Computed values

PBE predicts that Ga4SbAs3 in P-43m has a formation energy of -0.3 eV atom⁻¹.

SCAN predicts that Pb2ZrSnO6 in I4mm (remark: doubtful: it includes the strain energy of another functional's geometry) has a formation energy of -2.2 eV atom⁻¹.

PBEsol predicts that β-copper pyrophosphate has a formation energy of -1.6 eV atom⁻¹.

vdW-DF-C09 gives NiRu2 in P-3m1 (remark: doubtful: it includes the strain energy of another functional's geometry) a formation energy of 0.1 eV atom⁻¹.